Experimentally, YCu2 (Imma) has a band gap of 0 eV (a metal, no gap). According to DFT (r2SCAN), intermetallic YCu2 (space group Imma, #74) has a computed energy band gap of 0.00 eV.

According to Boltzmann equation in PET-MAD, on a structure that the potential relaxed and DFT didn't, Ga1 Ge1 O3 (space group P-31m, #162) (temperature: 300) has a direction-averaged lattice thermal conductivity at 300 K from the phonon BTE with a machine-learning interatomic potential of 22.39 W/(m K), a phonon thermal conductivity in the direction of highest conductivity at 300 K from Boltzmann transport calculations with an ML potential of 25.92 W/(m K), a Boltzmann-transport lattice thermal conductivity κl along the poorest-conducting direction at 300 K from a machine-learned force field of 15.34 W/(m K), a κL,max/κL,min at 300 K (MLIP, BTE) of 1.69, an average isotopically pure lattice thermal conductivity at 300 K (BTE, machine-learning potential) of 22.83 W/(m K) and a mode-averaged relative phonon linewidth ⟨Γ/ω⟩ (MLFF + BTE, 300 K) of 1.36 %.